Calculated properties

Within HSE06-D3(BJ)//r2SCAN+rVV10, the reaction O-H* + Mo(cht)(CO)3 → O-Mo(CO)3(cht·H)* (Mo(cht)(CO)3 = tricarbonyl(cycloheptatriene)molybdenum) at a full inhibitor layer of (dimethylamino)trimethylsilane (bound by SiMe3(NMe2) + H* → SiC3H9* + C2H7N; 2.8 per nm²), less one molecule per cell, on a-SiO2 (4.1 OH/nm²) (1.45 nm² supercell) (remark: not checked against measurements; one patch of a glass that a learned potential made; the slab has a lower form) is found to have a ΔE, separated reactants → adsorbed products of -0.10 eV.
Within TASK on r2SCAN geometries, In2O3:F (Ia-3, 4.17% of O sites, [F] = 1.9×10²¹ cm⁻³) (periodic neutral impurities, r2SCAN lattice of the undoped host, spin-orbit coupling neglected) (remark: not checked against measurements) is found to have a VBM shift upon doping, with host-core alignment of -0.053 eV, a spectral weight PKm(k) of the valence band edge state of 96 %, a F contribution to the valence band maximum of 0.1 %, a shift of the conduction band minimum on doping, referenced to the host atomic cores of -0.186 eV, a spectral weight retained by the conduction band edge of 99 % and a proportion of the CBM wavefunction residing on F of 0.7 %.
the reaction SiHI3* → SiHI2* + I* on Si-terminated IrSi(011) (axes b < a < c) was studied in harmonic transition-state theory on optB88-vdW//rev-vdW-DF2 (remark: the same calculation in rev-vdW-DF2 missed its lab check on barriers; it probably has a faster way to split; a reactant or product has no intact minimum), where its base-10 logarithm of the per-site reverse rate constant in s⁻¹ at 300 °C and unit coverages equals -4.4.
the Cl-loss channel forming MoSCl⁻ in DEA to gaseous MoSCl2 was studied in CCSD(T)//ωB97X-D3(BJ) (remark: not checked against measurements; some of this molecule's thresholds have a large triples correction), where its thermochemical onset at 0 K equals 2.17 eV.
Within PBE0-D3(BJ)//ωB97X-D3(BJ), the gas-phase dissociative ionization e⁻ + Ti(NMe2)2 → Ti(NMe2)⁺ + NMe2 + 2 e⁻ (remark: not checked against measurements) is found to have a thermochemical onset at 0 K of 9.32 eV.
Within r2SCAN-D4/SMD//B3LYP-D4 with no outer waters, the aqueous conversion of [TiCl(H2O)5]³⁺ (octahedral, singlet) to [TiCl(H2O)7]³⁺ (square antiprismatic, singlet) (equation balanced using liquid H2O) (remark: not checked against measurements) is found to have a standard ΔG at 25 °C of 25.6 kJ/mol.
the gas-phase reaction Ir(tfac)3 → Ir(tfac)2 + tfac (tfac: trifluoroacetylacetonato) was studied in r2SCAN-D4//PBE0-D3(BJ) (remark: not checked against measurements), where its bond dissociation enthalpy (BDE) at 298 K equals 327.0 kJ/mol.
An O atom (bonded to 1 In, 1 Ga and 1 Zn; 3.11 Å from the defect) at an O vacancy (charge +2; the missing O was bonded to 1 In, 1 Ga and 2 Zn; nearest metals Zn at 2.0 Å, Ga at 2.1 Å, In at 2.3 Å, Zn at 2.8 Å and Zn at 3.0 Å) in amorphous 5:1:6 indium-gallium-zinc oxide was studied in r2SCAN (remark: such values missed their lab check; a learned potential made the glass), where its oxygen-17 quadrupolar coupling C_Q equals 5.25 MHz and its electric field gradient asymmetry parameter equals 0.14.
A Ga atom (neighbours O at 1.82, 1.91, 1.95, 1.95 and 2.25 Å; nearest metal Zn at 2.98 Å) in amorphous 2:1:2 indium-gallium-zinc oxide (quenched, defect-free, sample ID 2) was studied in LAK ΔSCF on r2SCAN geometries (remark: not checked against measurements; a learned potential made the glass), where its Ga 2p core-level binding energy shift relative to the Ga average in the defect-free film equals 0.09 eV.
a single layer of NbOI2-type NbOI2 (at +2% strain along the metal-oxygen chain axis with the other axis held, in a form with the cell's two metals shifted opposite ways, on the polar form's lattice) was studied in r2SCAN+rVV10 (remark: not checked against measurements), where its relative energy vs. the polar state equals 10.46 meV per 8-atom cell.
Within r2SCAN+rVV10//PBE0-D3(BJ), the gas-phase reaction TiBr4 → TiBr3 + Br (remark: not checked against measurements) is found to have a ΔHr(T = 298 K) of 341.6 kJ/mol.
Within r2SCAN, B substituting for Si at the coincidence interface of Si-terminated NiSi2(111) with Ti-terminated TiN(111) (solute on an Si site 0.6 Å from the interface, one per 0.88 nm², 7:12 cell match, 10.9° rotation, TiN strain -2.8% and -2.8%) (remark: not checked against measurements; an idealized interface, with no sites tried inside the TiN) is found to have an E_seg relative to a substitutional site in bulk NiSi2 (negative if bound) of -0.86 eV.
Within r2SCAN+rVV10, a bilayer of H-WSTe (Te-W-S from the bottom) on WSe2 in AbA CaC stacking (sites lettered from the bottom, anions in capitals, strained to a common lattice) (remark: not checked against measurements) is found to have a relative energy with respect to AbA BcB stacking of -6.71 meV per unit cell, a vertical distance between the nearest atomic planes of adjacent layers of 3.474 Å, a dipole potential step (upper vacuum relative to lower vacuum) of -1345.7 mV, an interlayer shear mode (SM) frequency for rigid layers of 13.9 1/cm, an out-of-plane rigid-layer mode frequency of 24.0 1/cm and an electron transfer between the layers (positive when the upper layer gains electrons) of -4.24 ×10¹² cm⁻².
the gas-phase dissociative ionization e⁻ + SnCl(OEt) → SnCl + OEt⁺ (rearranged) + 2 e⁻ was studied in B2GP-PLYP-D3(BJ)//ωB97X-D3(BJ) (remark: not checked against measurements), where its thermochemical onset at 0 K equals 9.81 eV.
A Zn atom (bonded to 4 O; 2.41 Å from the defect) at interstitial H (charge -1; as a hydroxyl; nearest metals Zn at 2.4 Å, Zn at 2.4 Å, Zn at 2.4 Å, Ga at 2.9 Å and Zn at 2.9 Å) in amorphous gallium zinc oxide with an atomic Ga:Zn ratio of 1:5 was studied in r2SCAN (remark: such values missed their lab check; a learned potential made the glass; metals trap two of the electrons, and in HSE06 such forms are almost never as stable as charge +1; the sign means little, as η is near 1), where its ⁶⁷Zn quadrupole coupling C_Q (eQV_zz/h) equals -24.6 MHz and its electric field gradient asymmetry parameter equals 0.93.
A Nb(Zn) center in ZnO (defect charge +3, concentration 1e20 cm⁻³, carrier-phonon scattering not included) was studied in HSE06 (partly with r2SCAN force constants) + T-matrix and Boltzmann transport (remark: the same calculation in r2SCAN missed its lab check on dopants that give free carriers; the change in the bonds probably reaches beyond the atoms calculated), where its mean inverse phonon lifetime at 1.5 THz from the defect mass difference alone equals 0.18 ns⁻¹, its mean inverse phonon lifetime at 2 THz from the defect mass difference alone equals 0.76 ns⁻¹, its mean inverse phonon lifetime at 3 THz from the defect mass difference alone equals 11 ns⁻¹ and its mean inverse phonon lifetime at 4 THz from the defect mass difference alone equals 9.2 ns⁻¹.